CuMgP (space group P6_3mc), (10-10) face, 6.8 Å slab | LDA | electron affinity 4.6 eV
In3Al2N4As (space group R3m), (11-20) surface, 5.3 Å film | HSEsol | electron affinity 4.4 eV
FrLiPo2Zn (space group I-4m2), (100) face, 6.8 Å slab | HISS | electron affinity 2.9 eV
AuCsSe2Te (space group C2/c), (001) face, 7.3 Å slab | GGA-PBEsol | electron affinity 3.4 eV
CdZn4S2Te3 (space group R3m), (11-20) surface, 8.3 Å film | LDA | electron affinity 4.1 eV
CdCN2 (space group R-3m), (11-20) surface, 5.3 Å film | GGA-PBEsol | electron affinity 2.8 eV
As3Ga3In2Sb2 (space group Imm2), (100) face, 8.5 Å slab | GGA-PBEsol | electron affinity 4.0 eV
Ca4N2ClI (space group R-3m), (11-20) surface, 7.4 Å film | SOGGA | electron affinity 2.0 eV
MoO2Cl2, sheet | HSE | electron affinity 5.6 eV
Cd2HgTe3, (100) film, about 14 Å thick ({11-20} on the underlying hexagonal axes), with S for the outermost Te | r²SCAN | electron affinity 4.5 eV
BaBi2Mg2 (space group I4/mmm), (101) face, 17.6 Å slab | HISS | electron affinity 3.6 eV
Si (space group C2/m), (110) face, 10.8 Å film with H-terminated surfaces | LDA | electron affinity 3.6 eV
BiCa2Na3O6 (space group Fddd), (001) face, 10.0 Å slab | LDA | electron affinity 2.5 eV
Ge3S2I2 (space group C2/m), sheet, 2 layers | HSE | electron affinity 3.9 eV
YScN2 (space group I41/amd), (001) surface, 11.6 Å film | HSE | electron affinity 2.7 eV
β-Ca3N2, (10-10) face, 7.1 Å slab | GGA-PBEsol | electron affinity 2.2 eV
CsCu2Cl2I (space group P21/m), (100) surface, 14.1 Å film | HSE12s | electron affinity 2.0 eV
Li2SrGeS4 (space group I-42m), (100) surface, 16.3 Å film | r²SCAN | electron affinity 4.1 eV
GaO3V (space group Cmcm), (010) face, 12.1 Å slab | LDA+U (remark: not the ground state) | electron affinity 3.5 eV
ClO2SbSr (space group Cmcm), (100) face, 11.3 Å slab | HSE12 | electron affinity 3.7 eV
Ca2FeN2 (space group C2/m), (001) face, 16.9 Å slab | r²SCAN (remark: not the ground state) | electron affinity 1.4 eV
Al3In2P3Sb2 (space group R3m), (11-20) face, 8.3 Å slab | r²SCAN | electron affinity 4.0 eV
OZn (space group Pbca), (010) face, 9.6 Å slab | r²SCAN | electron affinity 4.4 eV [experimental value: OZn (P63mc): electron affinity = 4.35 eV (approximate)]
F2Fe (space group C2/m), (110) face, 3.7 Å slab | HISS (remark: not the ground state; doubtful: this k-mesh is coarse for a metal) | electron affinity 3.9 eV